Calculated properties

* MnCr2TeO8 (Cmmm, orthorhombic), absolute temperature 300 K: r²SCAN+U third-order force as a percentage of the second-order force for classical thermal displacements 13, percentage contribution of four-phonon processes to the scattering of heat-carrying phonons 4, coherence contribution to lattice thermal conductivity in percent 1
* KGdTe4 (P4/nbm), at 300 K: r²SCAN+rVV10 third-order force as a percentage of the second-order force for classical thermal displacements 21, percentage contribution of four-phonon processes to the scattering of heat-carrying phonons 6, coherence contribution to lattice thermal conductivity in percent 7
* VFeRuAl (F-43m, cubic), absolute temperature 300 K: DFT (r2SCAN) third-order force as a percentage of the second-order force for classical thermal displacements 9, percentage contribution of four-phonon processes to the scattering of heat-carrying phonons 4, coherence contribution to lattice thermal conductivity in percent 0.00
* Li3CeBi2 (P-3m1), at 300 K: DFT (r2SCAN) third-order force as a percentage of the second-order force for classical thermal displacements 21, percentage contribution of four-phonon processes to the scattering of heat-carrying phonons 25, coherence contribution to lattice thermal conductivity in percent 2
* CoSbAsO6 (P-31c, trigonal), absolute temperature 600 K: r²SCAN+U third-order force as a percentage of the second-order force for classical thermal displacements 16, percentage contribution of four-phonon processes to the scattering of heat-carrying phonons 9, coherence contribution to lattice thermal conductivity in percent 8
* cubic perovskite BaRuO3 (Pm-3m), at 300 K: DFT (r2SCAN) third-order force as a percentage of the second-order force for classical thermal displacements 19, percentage contribution of four-phonon processes to the scattering of heat-carrying phonons 9, coherence contribution to lattice thermal conductivity in percent 4
* RuO2F (Pnna, orthorhombic), absolute temperature 600 K: DFT (r2SCAN) third-order force as a percentage of the second-order force for classical thermal displacements 24, percentage contribution of four-phonon processes to the scattering of heat-carrying phonons 20, coherence contribution to lattice thermal conductivity in percent 10
* SrZnAs2O7 (P21/c, monoclinic), absolute temperature 600 K: DFT (r2SCAN) third-order force as a percentage of the second-order force for classical thermal displacements 22, percentage contribution of four-phonon processes to the scattering of heat-carrying phonons 13, coherence contribution to lattice thermal conductivity in percent 40
* SnNbMoO6 (P42nm, tetragonal), absolute temperature 600 K: r²SCAN+U third-order force as a percentage of the second-order force for classical thermal displacements 21, percentage contribution of four-phonon processes to the scattering of heat-carrying phonons 8, coherence contribution to lattice thermal conductivity in percent 9
* BiNbO4 (P-1, triclinic), absolute temperature 300 K: DFT (r2SCAN) third-order force as a percentage of the second-order force for classical thermal displacements 14, percentage contribution of four-phonon processes to the scattering of heat-carrying phonons 11, coherence contribution to lattice thermal conductivity in percent 32
* BaYSi4N7 (P63mc, hexagonal), absolute temperature 300 K: DFT (r2SCAN) third-order force as a percentage of the second-order force for classical thermal displacements 12, percentage contribution of four-phonon processes to the scattering of heat-carrying phonons 2, coherence contribution to lattice thermal conductivity in percent 2
* PaS2I (Pmmn), at 600 K: r²SCAN+rVV10 third-order force as a percentage of the second-order force for classical thermal displacements 24, percentage contribution of four-phonon processes to the scattering of heat-carrying phonons 19, coherence contribution to lattice thermal conductivity in percent 4